formula; space group; system; method; remark; result
WMo4S4Se6; Cm, monoclinic; ultrathin sheet, thickness 1 layer; r²SCAN+D3(BJ); -; "average nearest-neighbor distance 2.449 Å; thickness t measured between outermost atomic centres 3.498 Å; unit-cell parameter a 3.250 Å; b lattice parameter 28.10 Å"
Sn4Si4C5Ge3; P1, triclinic; -; r²SCAN; -; "unit-cell parameter a 3.595 Å; b lattice parameter 6.397 Å; lattice constant c 12.16 Å"
intermetallic RhPt3; Fmmm, orthorhombic; -; LDA; -; computed E_gap 0.00 eV
SnTe3; P4/mmm; (110) surface, 12.6 Å film; r²SCAN; -; surface energy 0.14 J m-2
intermetallic Zr2Co2Al; P4/mbm, tetragonal; (100) face, film 13.7 angstroms in thickness; PBEsol; -; DOS near EF (about ±0.2 eV) 0.877 states/eV per atom
Ta3AsP2; P-6m2; (11-20) surface, 6.6 Å film; HISS; -; EA 4.30 eV
CaPtGe; P21/c; (001) surface, 13.9 Å film; r²SCAN+SOC; -; DOS near EF (about ±0.2 eV) 0.470 states/eV per atom
intermetallic RuRhCoAl; P3m1, trigonal; (11-20) face, film 4.1 angstroms in thickness; PBEsol; -; "DOS near EF (about ±0.2 eV) 1.365 states/eV per atom; DOS spin polarization near EF -9.95 %; maximum spin magnetic moment on a single atom 1.871 μ_B"
BaW4O12 (barium tungsten oxide); Im-3m, cubic; P_O, site fraction 1/24; r²SCAN; -; "unit-cell parameter a 7.771 Å; average distance from the dopant site to its 2 nearest neighbors 2.340 Å; volume change per atom 1.893 %"
CrGeO4; I41md, tetragonal; (110) face, film 4.4 angstroms in thickness; PBEsol; -; maximum spin magnetic moment on a single atom 1.571 μ_B
V5B6 (vanadium boride); Cmmm, orthorhombic; Fe_V (site 2 of 3), site fraction 1/20; SevenNet-0 (machine-learned potential); -; substitution energy 0.88 eV
NaLi2LaBi2; C2/m; neutral Li vacancy, 24-atom cell, from the pure elements; SCAN+rVV10; doubtful: it includes the strain energy of another functional's geometry; energy of formation 1.39 eV
InAlBSb3; Imm2; (010) surface, 4.2 Å film; HSE06; -; ionisation energy 4.82 eV
Sb8Te3; C2/m, monoclinic; neutral V_Sb (site 2 of 4), Sb-rich case, periodic cell with 33 atoms; rVV10; -; energy of formation 1.60 eV
intermetallic MgRhCuSn; F-43m, cubic; (110) face, film 11.1 angstroms in thickness; SevenNet-l3i5 (machine-learned potential); -; surface energy 0.77 J m-2
Pb2PdCl6 (lead palladium chloride); P21/c, monoclinic; (001) face, film 8.1 angstroms in thickness; r²SCAN+rVV10; -; EA 4.86 eV
HfRuSi (hafnium ruthenium silicide); Pnma, orthorhombic; (010) face, film 6.1 angstroms in thickness; mBEEF; -; vacuum work function 4.49 eV
AgVF6 (silver vanadium fluoride); P42/mcm, tetragonal; neutral antisite vanadium on the Ag sublattice, vs. pure elements, 32 atoms/cell; HSE06; doubtful: it includes the strain energy of another functional's geometry; energy of formation -6.74 eV
Ga2AlAsSb2; P2, monoclinic; P_Sb (site 3 of 3), site fraction 1/8; LDA; doubtful: it includes the strain energy of another functional's geometry; substitution energy -0.50 eV
ordered CdS0.5Se0.5; I41/amd, tetragonal; (110) face, film 3.9 angstroms in thickness; HISS; -; computed E_gap 2.18 eV
intermetallic ZrTi2In5; I4/mmm, tetragonal; -; PBEsol; -; DOS near EF (about ±0.4 eV) 0.585 states/eV per atom
Y3PSb2; I4/mmm, tetragonal; (001) face, film 8.9 angstroms in thickness; r²SCAN+SOC; -; DOS near EF (about ±0.2 eV) 0.106 states/eV per atom
intermetallic NbFeIrAl; F-43m, cubic; neutral Ir_Nb, 32-atom supercell; LDA; -; "DOS near EF (about ±0.4 eV) 0.606 states/eV per atom; DOS spin polarization near EF 39.47 %; M_tot per cell 7.795 μ_B; maximum spin magnetic moment on a single atom 1.531 μ_B"
intermetallic MgZn2Al2; I4/mmm, tetragonal; (100) face, film 9.7 angstroms in thickness; LDA; doubtful; DOS near EF (about ±0.2 eV) 0.411 states/eV per atom
intermetallic Ir3ZnGa2; P4/mmm, tetragonal; Ni_Zn, site fraction 1/4; HSE06; -; substitution energy 0.63 eV
intermetallic NbCuSn; Pnma, orthorhombic; (010) face, film 5.8 angstroms in thickness; HSEsol+SOC; doubtful: it includes the strain energy of another functional's geometry; surface energy 1.81 J m-2
BeCdHg2Te4 (beryllium cadmium mercury telluride); I-4, tetragonal; -; PBEsol; -; CBM effective mass 0.04 m₀
Mg6CdZnO8 (magnesium cadmium zinc oxide); C2/m, monoclinic; N_O (site 3 of 4), doped with 12.5% nitrogen; r²SCAN; -; "M_tot per cell 1 μ_B; maximum spin magnetic moment on a single atom 0.695 μ_B"
LaFAt2; R3m, rhombohedral; -; HSE06+D3; -; computed E_gap 3.11 eV
intermetallic Ru3Co; P63/mmc, hexagonal; -; HSE06; -; DOS near EF (about ±0.2 eV) 0.689 states/eV per atom
BaNbO3 (barium niobium oxide); P63/mmc, hexagonal; -; r²SCAN; -; "unit-cell parameter a 5.975 Å; lattice constant c 9.414 Å"
Ge5Si3C2; Imm2; (010) surface, 3.6 Å film; HISS; doubtful: it includes the strain energy of another functional's geometry; surface energy 0.99 J m-2